DFT results

Crystal & System & Theory & Remark & Result \\
\hline
α-cristobalite SiO₂(101) slab terminated by single silanols at a coverage of 4.9 nm⁻² & reaction Ru(PhEt)(Et-chd) → Ru(PhEt)* + Et-chd (with further changes of bonds; Ru(PhEt)(Et-chd) = (1-ethyl-1,4-cyclohexadiene)(ethylbenzene)ruthenium), 1.63 nm² cell, gas at 10 Pa & transition-state theory on r2SCAN+rVV10 & this method missed its lab check on sticking probabilities; a lower path may exist; other bonds change too; the saddle covers only part of the step; the saddle may be that of another motion; with estimated vibrations & Arrhenius parameter Ea for the rate constant from the adsorbed state at 250 °C 1.82 eV; log10 of the forward prefactor in s⁻¹ at 250 °C, with the adsorbed state as the initial state 12.7; log10 of the first-order rate constant for reaction of the adsorbed species, in s⁻¹, at 250 °C -4.8; log10 of the rate constant of the reverse reaction in s⁻¹ at 250 °C 8.2; log10 of the fraction of impinging molecules that react at 250 °C -14.9 \\
amorphous HfO₂ with 6.7 OH per 100 Å² of surface & reaction [C6H6N]* + HfCpCl3 → Cl* + [C6H6N]Hf(C5H5)Cl2 (HfCpCl3 = trichloro(cyclopentadienyl)hafnium) at a full inhibitor layer of aniline (bound by aniline + OH* → C6H6N* + H2O; 4.2 per nm²), less one molecule per cell,, 1.19 nm² cell, gas at 10 Pa & transition-state theory on r2SCAN+rVV10 & not checked against measurements; from a constrained structure, not a true saddle; one patch of a glass that a learned potential made; with estimated vibrations & Arrhenius parameter Ea for the rate constant from the adsorbed state at 250 °C 0.83 eV; log10 of the forward prefactor in s⁻¹ at 250 °C, with the adsorbed state as the initial state 12.0; log10 of the first-order rate constant for reaction of the adsorbed species, in s⁻¹, at 250 °C 4.0; log10 of the fraction of impinging molecules that react at 250 °C -7.3 \\
pristine (100) surface of TiN & reaction [C4H10Si]H* + Ru(EtCp)2 → [C4H10Si]Ru(EtCp)* + EtCpH (Ru(EtCp)2 = bis(ethylcyclopentadienyl)ruthenium) at a full inhibitor layer of butylsilane (bound by SiH3(nBu) → SiC4H11* + ½ H2; 5.6 per nm²), less one molecule per cell,, 1.78 nm² cell, gas at 10 Pa & transition-state theory on rev-vdW-DF2//r2SCAN+rVV10 & not checked against measurements; from a constrained structure, not a true saddle; other bonds change too; with estimated vibrations & Arrhenius parameter Ea for the rate constant from the adsorbed state at 250 °C 5.64 eV; log10 of the first-order rate constant for reaction of the adsorbed species, in s⁻¹, at 250 °C -40.8; log10 of the fraction of impinging molecules that react at 250 °C -54.8 \\
clean Cu(111) & reaction Ru(dmpd)2 → C14H21Ru* + H* (by C-H scission; Ru(dmpd)2 = bis(2,4-dimethylpentadienyl)ruthenium), 1.48 nm² cell, gas at 10 Pa & transition-state theory on r2SCAN+rVV10 & this method missed its lab check on sticking probabilities & Arrhenius parameter Ea for the rate constant from the adsorbed state at 250 °C 1.02 eV; log10 of the forward prefactor in s⁻¹ at 250 °C, with the adsorbed state as the initial state 12.6; log10 of the first-order rate constant for reaction of the adsorbed species, in s⁻¹, at 250 °C 2.7; log10 of the rate constant of the reverse reaction in s⁻¹ at 250 °C 6.5; log10 of the fraction of impinging molecules that react at 250 °C -3.8 \\
clean Ru(0001) & reaction CoCp2 → C10H9Co* + H* (by C-H scission; CoCp2 = bis(cyclopentadienyl)cobalt) at a full inhibitor layer of acetylacetone (enol) (bound by Hacac → C5H7O2* + ½ H2; 2.5 per nm²), less one molecule per cell,, 1.57 nm² cell, gas at 10 Pa & transition-state theory on r2SCAN+rVV10 & not checked against measurements; with estimated vibrations & Arrhenius parameter Ea for the rate constant from the adsorbed state at 250 °C 0.00 eV; log10 of the forward prefactor in s⁻¹ at 250 °C, with the adsorbed state as the initial state 11.7; log10 of the first-order rate constant for reaction of the adsorbed species, in s⁻¹, at 250 °C 11.7; log10 of the rate constant of the reverse reaction in s⁻¹ at 250 °C 9.9; log10 of the fraction of impinging molecules that react at 250 °C 0.0 \\
bare W(110) & reaction HfCl4 → HfCl3* + Cl* at a full inhibitor layer of ethanethiol (bound by EtSH → C2H5S* + ½ H2; 6.1 per nm²), less one molecule per cell,, 1.48 nm² cell, gas at 10 Pa & transition-state theory on r2SCAN+rVV10 & not checked against measurements; from a constrained structure, not a true saddle; the top may be a constrained point on the way into the layer; the top of the way in, as none of the reaction's own was located; with estimated vibrations & Arrhenius parameter Ea for the rate constant from the adsorbed state at 250 °C 0.27 eV; log10 of the forward prefactor in s⁻¹ at 250 °C, with the adsorbed state as the initial state 11.6; log10 of the first-order rate constant for reaction of the adsorbed species, in s⁻¹, at 250 °C 9.0; log10(forward TOF / s⁻¹) at 250 °C, without the back reaction 0.7 \\
a-Si₃N₄ surface bearing 4.3 NH₂ groups and 4.3 NH groups per nm² & reaction [C2H4S2]H* + Ru(EtCp)2 → [C2H4S2]Ru(EtCp)* + EtCpH (Ru(EtCp)2 = bis(ethylcyclopentadienyl)ruthenium) at a full inhibitor layer of 1,2-ethanedithiol (bound by ethanedithiol + NH2* → C2H5S2* + NH3; 3.4 per nm²), 1.16 nm² cell, gas at 10 Pa & transition-state theory on HSE06-D3(BJ)//r2SCAN+rVV10 & not checked against measurements; crowded by its periodic images; its edge-sharing tetrahedra may be unusually reactive; one patch of a glass that a learned potential made; the reference layer relaxed to a lower form; the slab has a lower form; with estimated vibrations & Arrhenius parameter Ea for the rate constant from the adsorbed state at 250 °C 1.78 eV; log10 of the first-order rate constant for reaction of the adsorbed species, in s⁻¹, at 250 °C -3.4 \\